Al3As2Sb (space group P3m1)
functional: TASK
computed direct band gap: 2.133 eV

rhombohedral RbLi₂Bi (space group R3̄m, rhombohedral)
functional: HSE06
computed direct band gap: 0.674 eV
hole effective mass (harmonic mean over directions): 0.226 m₀

CaCrO4 (space group I41/amd), at 10 GPa
functional: PBEsol
computed direct band gap: 2.166 eV

perovskite lanthanum yttriate, +1.2% equibiaxial strain in (001)
functional: HSE06
computed direct band gap: 6.335 eV

rhombohedral Ti₂Pt₂GeSn (space group R3m, rhombohedral)
functional: MN15
computed direct band gap: 2.904 eV

In6NP4As (space group R3), +2% biaxial strain in the (0001) plane, other dimensions held
functional: r²SCAN+rVV10
remark: doubtful: the gap is so narrow that the bands may be crossed or inverted
computed direct band gap: 0.022 eV

tetragonal Mg₂PbSiBi₄ (space group I4̄, tetragonal)
functional: TASK
remark: doubtful: the gap is so narrow that the bands may be crossed or inverted
computed direct band gap: 0.065 eV

Mg5S3SeTe (space group R3m)
functional: HSE06
computed direct band gap: 2.170 eV
hole effective mass (harmonic mean over directions): 0.462 m₀